DFT results

| crystal | space group | case | theory | maximum host-atom displacement [angstrom] |
|---|---|---|---|---|
| dihafnium sulfide | P6$_3$/mmc, No. 194 | neutral interstitial nitrogen (N$_{\mathrm{i}}$), 24 atoms per supercell | PBEsol | 0.098 |
| L12 lanthanum tristannide | - | neutral native lanthanum interstitial (La$_{\mathrm{i}}$), 32 atoms per supercell | PBEsol | 0.636 |
| S$_4$SnTa | P$\bar{3}$m1, No. 164 | neutral interstitial hydrogen (H$_{\mathrm{i}}$), 24 atoms per supercell | r2SCAN+D3(BJ) | 0.210 |
| orthorhombic platinum monosilicide | - | neutral native platinum interstitial (Pt$_{\mathrm{i}}$), 32 atoms per supercell | PBEsol | 0.386 |
| CrSi$_4$W | C2/m, No. 12 | neutral interstitial oxygen (O$_{\mathrm{i}}$), 36 atoms per supercell | PBEsol | 0.327 |
| ordered Ba$_{0.75}$Sr$_{0.25}$ | P6$_3$/mmc, No. 194 | neutral interstitial nitrogen (N$_{\mathrm{i}}$), 24 atoms per supercell | PBEsol | 0.432 |
| CdPb$_2$S$_2$Se | P$\bar{3}$m1, No. 164 | neutral native lead interstitial (Pb$_{\mathrm{i}}$), 24 atoms per supercell | PBEsol | 2.297 |
| ordered Sb$_2$S$_{1.5}$Te$_{1.5}$ | Cm, No. 8 | neutral interstitial hydrogen (H$_{\mathrm{i}}$), 30 atoms per supercell | PBE+D3(BJ) | 0.360 |